{"compound": "VCo2Pt", "space_group": "No. 123", "method": "DFT-r2SCAN", "net magnetic moment μ [μ_B/atom]": 0.22}
{"compound": "C8H2Cl2N2O2", "space_group": "No. 62", "method": "r²SCAN + SOC", "valence-band spin splitting [meV]": 0.00, "valence-band spin-splitting constant [eV Å]": 0.00, "conduction-band spin splitting Δc [meV]": 0.00, "CB spin-splitting coefficient α [eV Å]": 0.00}
{"compound": "CaMg6Cu6", "space_group": "No. 71", "method": "DFT-r2SCAN", "elastic tensor component C11 [GPa]": 130, "elastic tensor component C12 [GPa]": 31.4, "elastic tensor component C13 [GPa]": 50.6, "elastic tensor component C22 [GPa]": 149, "elastic tensor component C23 [GPa]": 22.6, "elastic tensor component C33 [GPa]": 135}
{"compound": "C16H17NO", "space_group": "No. 4", "method": "r²SCAN+rVV10", "pressure coefficient of the band gap dE_g/dP [meV/GPa]": -80.1, "theoretical band gap volume deformation potential [eV]": 1.03, "theoretical aV (lowest direct gap) [eV]": 1.32, "bulk modulus of elasticity [GPa]": 12.9}
{"compound": "HfTe4Br6", "space_group": "No. 2", "method": "r²SCAN+rVV10", "avg. Bader vol. (Hf) [Å3]": 12.5, "avg. Bader vol. (Te) [Å3]": 36.2, "avg. Bader vol. (Br) [Å3]": 37.5}
{"compound": "ordered HgSn0.5Si0.5As2", "space_group": "No. 82", "method": "r²SCAN+rVV10", "reflectivity at 450 nm [%]": 42, "reflectivity at 550 nm [%]": 40, "reflectivity at 633 nm [%]": 44, "reflectivity at 650 nm [%]": 45}
{"compound": "Hf4Nb2Al3C3", "space_group": "C2/c", "method": "DFT-r2SCAN", "Hf-5d N(EF) per eV per Hf atom": 0.45, "Nb-4d N(EF) per eV per Nb atom": 0.65, "Al-3p N(EF) per eV per Al atom": 0.13, "C-2p N(EF) per eV per C atom": 0.044}
{"compound": "CaLaCo", "space_group": "No. 12", "method": "r²SCAN+rVV10", "Ca-3d N(EF) per eV per Ca atom": 0.33, "La-5d N(EF) per eV per La atom": 0.97, "La-4f N(EF) per eV per La atom": 0.069, "Co-3d N(EF) per eV per Co atom": 0.50}
{"compound": "C8H21Cl2NOPdS2", "space_group": "No. 2", "method": "r²SCAN+rVV10", "valence-band separation Ev1 − Ev2 [eV]": 0.00}
{"compound": "Mg4PtAu", "space_group": "No. 166", "method": "DFT-r2SCAN", "width of the photon-energy range with hyperbolic dispersion [eV]": 0.00, "interband ε2 averaged over 800–2500 nm": 28}
{"compound": "Cu3In3SiSe8", "space_group": "No. 81", "method": "r²SCAN+rVV10", "E_form [eV per atom]": -0.53}
{"compound": "LaInGe", "space_group": "No. 63", "method": "DFT-r2SCAN", "imaginary part of the dielectric constant due to interband transitions at 3 eV": 17, "imaginary part of the dielectric constant due to interband transitions at 5 eV": 8.0}
{"compound": "AgBi5Nb4O18", "space_group": "No. 8", "method": "DFT-r2SCAN", "elastic tensor component C46 [GPa]": -2.5}
{"compound": "Ti4Zn3Sn", "space_group": "No. 51", "method": "DFT-r2SCAN", "5p-projected electron count per Sn site in the occupied bands": 3.5, "normalized first moment of the occupied Sn 5p projected density of states about EF [eV]": -3.54}
{"compound": "MnNi2Ga3", "space_group": "No. 123", "method": "DFT-r2SCAN", "V/N [Å3/atom]": 12.6}
{"compound": "La11Cu4Si6", "space_group": "No. 12", "method": "DFT-r2SCAN", "elastic shear modulus [GPa]": 27.9, "E [GPa]": 72.0, "lateral contraction ratio ν": 0.29, "ρ [g cm⁻³]": 5.82, "bulk modulus of elasticity [GPa]": 57.0, "A^U": 0.28}
{"compound": "EuIrAl4Si2", "space_group": "No. 123", "method": "DFT-r2SCAN", "d ln μ/d ln V of the magnetic moment μ": -0.03, "bulk modulus of elasticity [GPa]": 103}
{"compound": "UHSeBr", "space_group": "No. 160", "method": "r²SCAN+rVV10", "V/N [Å3/atom]": 22.1}
{"compound": "HfNbCu2Si4", "space_group": "No. 99", "method": "DFT-r2SCAN", "imaginary part of the dielectric constant due to interband transitions at 3 eV": 19, "imaginary part of the dielectric constant due to interband transitions at 5 eV": 13}
{"compound": "Mn3Cr3V2O16", "space_group": "No. 1", "method": "r²SCAN+U", "m*_DOS (electrons) [m_0]": 6.8, "conduction band effective density of states Nc at 300 K [cm^-3]": 4.4e+20, "energy separation to the next conduction band of the same spin [eV]": 0.40, "opposite-spin CB edge relative to the overall CB minimum [eV]": 0.93, "hole effective mass [m_0]": 8.2, "effective hole mass for density of states calculations [m_0]": 8.6}
{"compound": "Nd2OSeF2", "space_group": "No. 176", "method": "DFT-r2SCAN", "elastic tensor component C11 [GPa]": 141, "elastic tensor component C12 [GPa]": 56.5, "elastic tensor component C13 [GPa]": 57.3, "elastic tensor component C33 [GPa]": 189, "elastic tensor component C44 [GPa]": 49.3}
{"compound": "Rb2Li2SiO4", "space_group": "No. 2", "method": "DFT-HSE06", "theoretical Eg (direct) [eV]": 5.83, "theoretical Eg^SOC [eV]": 5.73}
{"compound": "La6PTe3S2", "space_group": "C2/m", "method": "r²SCAN+rVV10", "elastic tensor component C11 [GPa]": 117, "elastic tensor component C12 [GPa]": 36.0, "elastic tensor component C13 [GPa]": 53.6, "elastic tensor component C22 [GPa]": 118, "elastic tensor component C23 [GPa]": 53.8, "elastic tensor component C33 [GPa]": 106}
{"compound": "Li2Pd3Al", "space_group": "No. 164", "method": "DFT-r2SCAN", "interband ε2 averaged over 800–2500 nm": 44}
{"compound": "K3As2Br6Cl3", "space_group": "No. 164", "method": "r²SCAN+rVV10", "DOS-weighted average of E − E_VBM over occupied Br 4p states [eV]": -2.14, "3p-projected electron count per Cl site in the occupied bands": 5.5, "DOS-weighted average of E − E_VBM over occupied Cl 3p states [eV]": -2.32}
{"compound": "FePtInO6", "space_group": "No. 102", "method": "r²SCAN+U", "pressure coefficient of the band gap dE_g/dP [meV/GPa]": -11.2, "theoretical band gap volume deformation potential [eV]": 2.02, "theoretical aV (lowest direct gap) [eV]": 3.50, "d ln μ/d ln V of the magnetic moment μ": 0.67, "bulk modulus of elasticity [GPa]": 181}
{"compound": "NaCuIn2Te4", "space_group": "No. 82", "method": "r²SCAN+rVV10", "valence-band separation Ev1 − Ev2 [eV]": 0.00}
{"compound": "Cs3DyY2Se6", "space_group": "No. 12", "method": "r²SCAN+rVV10", "effective mass of electrons along the crystallographic b axis [m_0]": 0.44, "electron effective mass along a [m_0]": 0.44, "effective mass of electrons along the ab-plane normal [m_0]": 0.57}
{"compound": "BaCa2GeBr8", "space_group": "No. 10", "method": "r²SCAN+rVV10", "V/N [Å3/atom]": 33.8}
{"compound": "Sc4AgAl3", "space_group": "P4/mmm", "method": "DFT-r2SCAN", "theoretical band gap [eV]": 0.00}
{"compound": "C10H9Cl2HgN3", "space_group": "No. 2", "method": "r²SCAN+rVV10", "elastic tensor component C24 [GPa]": -2.6, "elastic tensor component C25 [GPa]": -1.9, "elastic tensor component C26 [GPa]": -0.1, "elastic tensor component C34 [GPa]": 1.1, "elastic tensor component C35 [GPa]": -5.1, "elastic tensor component C36 [GPa]": -0.7}
{"compound": "MnNi2Zn", "space_group": "Fm-3m", "method": "DFT-r2SCAN", "color coordinate L*": 77, "a* coordinate in CIELAB color space": -2, "b* value": 9, "C*ab": 9}